DFT results

Within r²SCAN on HSE06 geometries, Ir on Hf's site in monoclinic HfO2 [P21/c] (charge -2, spin 1/2, about C1 symmetry, nucleus: O with 1 Ir at 1.93 Å and 2 Hf at 2.01 to 2.12 Å, 1.93 Å from the atom with the most spin) (remark: this charge is never the stable one; in a test radical the isotropic part was over 25% off the all-electron value) is found to have an isotropic ¹⁷O hyperfine coupling a of -11.0 MHz and an axial ¹⁷O hyperfine coupling b (A∥ = a + 2b) of -16.5 MHz.

Within HSE06 on r²SCAN geometries, an In atom (neighbours O at 2.04, 2.10, 2.13, 2.16 and 2.23 Å; nearest metal In at 3.04 Å; 4.28 Å from the defect) at an O vacancy (charge +1; the missing O was bonded to 2 In, 1 Ga and 1 Zn; nearest metals Ga at 2.2 Å, Zn at 2.2 Å, In at 2.4 Å, In at 2.7 Å and In at 3.2 Å) in amorphous 2:1:1 indium-gallium-zinc oxide (remark: not checked against measurements; a learned potential made the glass; this method's Ga and In couplings were 30 to 70% too small in two measured radicals; the isotropic part lacks core polarization; this form is never the stable one in HSE06) is found to have an isotropic ¹¹⁵In hyperfine coupling of 44.6 MHz, a principal ¹¹⁵In hyperfine value (smallest in size) of 43.7 MHz, a principal ¹¹⁵In hyperfine value (middle in size) of 43.8 MHz and a principal ¹¹⁵In hyperfine value (largest in size) of 46.1 MHz.

The potassium interstitial in cubic ordered Ga0.25Al0.75P [No. 215] (an ordered alloy, in the growth that favours it most, with chemical potentials relative to the elements of -0.66 eV for K) was studied in r²SCAN with HSE06 band edges (remark: a lower state may be missing; not checked against measurements), where its formation energy with Fermi level at valence band top (charge +1) equals 2.93 eV and its formation energy with Fermi level in mid gap equals 4.08 eV.

The reaction O-ZnEt* + H2O2 → O-Zn(OEt)* + H2O (oxidant's insertion; following O-H* + ZnEt2 → O-ZnEt* + C2H6; the grafted Zn is bonded to one O and one OH of the surface) on wurtzite ZnO(0001) with a bridging hydroxyl coverage of 5.6 OH/nm² (1.08 nm² cell) was studied in r²SCAN+rVV10 (remark: other bonds change too; the polar slab has an unscreened field; the saddle covers only a later part of the step), where its Bader charge of the reacting Zn atom at the transition state equals 1.23 e, its Bader charge of the reacting C atom at the transition state equals 0.08 e and its Bader charge of the reacting H atom at the transition state equals 0.62 e.